1. Ba2AgS2I2 (I4/mmm): r2SCAN+rVV10 imaginary dielectric function ε2 (interband only) at 0.5 eV 0.00, imaginary dielectric function ε2 (interband only) at 0.75 eV 0.03, imaginary dielectric function ε2 (interband only) at 1 eV 0.87, imaginary dielectric function ε2 (interband only) at 1.25 eV 1.8, imaginary dielectric function ε2 (interband only) at 1.5 eV 2.7, imaginary dielectric function ε2 (interband only) at 2 eV 2.0
2. GaIrSr (C2/m): r²SCAN imaginary dielectric function ε2 (interband only) at 3 eV 11, imaginary dielectric function ε2 (interband only) at 5 eV 5.3
3. Pd2Au8In (C2/m): r²SCAN imaginary dielectric function ε2 (interband only) at 3 eV 8.3, imaginary dielectric function ε2 (interband only) at 5 eV 5.3
4. GaInPd2 (P6_3/mmc): r²SCAN imaginary dielectric function ε2 (interband only) at 3 eV 14, imaginary dielectric function ε2 (interband only) at 5 eV 6.1
5. Si3Y (Cmcm): r²SCAN imaginary dielectric function ε2 (interband only) at 0.5 eV 51, imaginary dielectric function ε2 (interband only) at 0.75 eV 40, imaginary dielectric function ε2 (interband only) at 1 eV 28, imaginary dielectric function ε2 (interband only) at 1.25 eV 26, imaginary dielectric function ε2 (interband only) at 1.5 eV 27, imaginary dielectric function ε2 (interband only) at 2 eV 21
6. RhTaV2 (P4_2/mmc): r²SCAN imaginary dielectric function ε2 (interband only) at 0.5 eV 115, imaginary dielectric function ε2 (interband only) at 0.75 eV 82, imaginary dielectric function ε2 (interband only) at 1 eV 53, imaginary dielectric function ε2 (interband only) at 1.25 eV 55, imaginary dielectric function ε2 (interband only) at 1.5 eV 59, imaginary dielectric function ε2 (interband only) at 2 eV 42
7. LaAgAu2Al2 (P-3m1): r²SCAN imaginary dielectric function ε2 (interband only) at 3 eV 11, imaginary dielectric function ε2 (interband only) at 5 eV 7.3
8. Sc3SiTe2 (C2/m): r²SCAN imaginary dielectric function ε2 (interband only) at 0.5 eV 0.85, imaginary dielectric function ε2 (interband only) at 0.75 eV 1.1, imaginary dielectric function ε2 (interband only) at 1 eV 3.5, imaginary dielectric function ε2 (interband only) at 1.25 eV 9.0, imaginary dielectric function ε2 (interband only) at 1.5 eV 12, imaginary dielectric function ε2 (interband only) at 2 eV 12
9. Sc5RhAu4 (P4/mmm): r²SCAN imaginary dielectric function ε2 (interband only) at 3 eV 7.0, imaginary dielectric function ε2 (interband only) at 5 eV 8.4
10. GaGdZn (P6_3/mmc): r²SCAN imaginary dielectric function ε2 (interband only) at 0.5 eV 35, imaginary dielectric function ε2 (interband only) at 0.75 eV 27, imaginary dielectric function ε2 (interband only) at 1 eV 23, imaginary dielectric function ε2 (interband only) at 1.25 eV 25, imaginary dielectric function ε2 (interband only) at 1.5 eV 22, imaginary dielectric function ε2 (interband only) at 2 eV 15
11. MnCoRh4Ga2 (P4/mmm): r²SCAN imaginary dielectric function ε2 (interband only) at 0.5 eV 16, imaginary dielectric function ε2 (interband only) at 0.75 eV 17, imaginary dielectric function ε2 (interband only) at 1 eV 25, imaginary dielectric function ε2 (interband only) at 1.25 eV 30, imaginary dielectric function ε2 (interband only) at 1.5 eV 31, imaginary dielectric function ε2 (interband only) at 2 eV 25
12. Al2CoIr (P4/mmm): r²SCAN imaginary dielectric function ε2 (interband only) at 3 eV 12, imaginary dielectric function ε2 (interband only) at 5 eV 7.2
13. BiNb3Ti4 (P4/mmm): r²SCAN imaginary dielectric function ε2 (interband only) at 3 eV 17, imaginary dielectric function ε2 (interband only) at 5 eV 12
14. Ag3CaY2 (P4/mmm): r²SCAN imaginary dielectric function ε2 (interband only) at 3 eV 5.8, imaginary dielectric function ε2 (interband only) at 5 eV 4.2
15. N2Sb3Sr9 (P-3m1): r2SCAN+rVV10 imaginary dielectric function ε2 (interband only) at 0.5 eV 14, imaginary dielectric function ε2 (interband only) at 0.75 eV 5.8, imaginary dielectric function ε2 (interband only) at 1 eV 5.3, imaginary dielectric function ε2 (interband only) at 1.25 eV 7.2, imaginary dielectric function ε2 (interband only) at 1.5 eV 6.7, imaginary dielectric function ε2 (interband only) at 2 eV 1.4
16. C3GaZr4 (P6_3/mmc): r²SCAN imaginary dielectric function ε2 (interband only) at 3 eV 11, imaginary dielectric function ε2 (interband only) at 5 eV 9.2
17. TaIr4Al3 (P4/mmm): r²SCAN imaginary dielectric function ε2 (interband only) at 3 eV 13, imaginary dielectric function ε2 (interband only) at 5 eV 11
18. Al3Au7 (P6_3mc): r²SCAN imaginary dielectric function ε2 (interband only) at 0.5 eV 102, imaginary dielectric function ε2 (interband only) at 0.75 eV 61, imaginary dielectric function ε2 (interband only) at 1 eV 48, imaginary dielectric function ε2 (interband only) at 1.25 eV 39, imaginary dielectric function ε2 (interband only) at 1.5 eV 32, imaginary dielectric function ε2 (interband only) at 2 eV 20
19. CGeMn2 (P6_3/mmc): r²SCAN imaginary dielectric function ε2 (interband only) at 3 eV 20, imaginary dielectric function ε2 (interband only) at 5 eV 12
20. Cu3LaO12Ru4 (Im-3): r²SCAN imaginary dielectric function ε2 (interband only) at 3 eV 5.0, imaginary dielectric function ε2 (interband only) at 5 eV 5.5
21. C2Zr3 (P-3m1): r²SCAN imaginary dielectric function ε2 (interband only) at 0.5 eV 64, imaginary dielectric function ε2 (interband only) at 0.75 eV 37, imaginary dielectric function ε2 (interband only) at 1 eV 20, imaginary dielectric function ε2 (interband only) at 1.25 eV 23, imaginary dielectric function ε2 (interband only) at 1.5 eV 21, imaginary dielectric function ε2 (interband only) at 2 eV 14
22. In3Sn (I4/mmm): r²SCAN imaginary dielectric function ε2 (interband only) at 0.5 eV 130, imaginary dielectric function ε2 (interband only) at 0.75 eV 55, imaginary dielectric function ε2 (interband only) at 1 eV 29, imaginary dielectric function ε2 (interband only) at 1.25 eV 26, imaginary dielectric function ε2 (interband only) at 1.5 eV 33, imaginary dielectric function ε2 (interband only) at 2 eV 18
23. Mg2In3Sn3 (Pmmm): r²SCAN imaginary dielectric function ε2 (interband only) at 0.5 eV 132, imaginary dielectric function ε2 (interband only) at 0.75 eV 101, imaginary dielectric function ε2 (interband only) at 1 eV 71, imaginary dielectric function ε2 (interband only) at 1.25 eV 46, imaginary dielectric function ε2 (interband only) at 1.5 eV 30, imaginary dielectric function ε2 (interband only) at 2 eV 21
24. Cr3Cu2MnO8 (R-3m): r2SCAN+U imaginary dielectric function ε2 (interband only) at 0.5 eV 2.1, imaginary dielectric function ε2 (interband only) at 0.75 eV 2.6, imaginary dielectric function ε2 (interband only) at 1 eV 3.3, imaginary dielectric function ε2 (interband only) at 1.25 eV 5.5, imaginary dielectric function ε2 (interband only) at 1.5 eV 4.1, imaginary dielectric function ε2 (interband only) at 2 eV 2.8